Simulation summary

formula; symmetry; system; theory; average DOS within approximately ±0.2 eV of the Fermi level [states/eV per atom]
silver(II) sulfate; I-4; (100) face, 8.8 Å thin film; HSEsol; 0.368
WRu3; I4/mmm; (100) face, 3.8 Å thin film; HSE12; 0.582